Simulation summary

Ce3CmV4O16 in C222; r²SCAN+U shifted to the HSE06 gap; refractive index at 589 nm (along a): 2.37; refractive index at 589 nm (along b): 2.03; refractive index at 589 nm (along c): 2.03
Ag5AuF8 in I-4; r²SCAN shifted to the HSE06 gap; refractive index at 589 nm (across c): 2.29; refractive index at 589 nm (along c): 2.21